Simulation summary

clean (-111)-oriented monoclinic HfO<sub>2</sub> surface, F atom (in F4W; bonded to W; F-W 1.85 Å) of the adsorbed product of the step WF5* → WF4* + F* (earlier: WF6 dissociates at its bond to F), adsorbed at an areal density of 0.76/nm² by r²SCAN on r²SCAN+rVV10 geometries (remark: the product may have lower forms; less sure, as electrons probably drifted into a level that the hole pulls down) => Q<sub>Bader</sub> of F (final state, incl. core-hole charge) 0.06 e, Bader electrons gained by the adsorbate upon core-hole creation (overestimates the charge transfer) 0.40